GGA-PBEsol predicts that the (001) surface of TiWSi4 (titanium tungsten silicide) (C2/m, no. 12) (14.1 Å film) has a density of states N(E) averaged over approximately EF ± 0.2 eV of 0.496 states/eV per atom.